DFT results

Calculations on a 2D sheet of BiScSb2Se2Te4 with HSE06 hybrid DFT (remark: doubtful: it includes the strain energy of another functional's geometry) yield a mixing energy relative to isostructural BiSbSeTe2 and ScSbSeTe2 sheets of 8.253 meV per atom.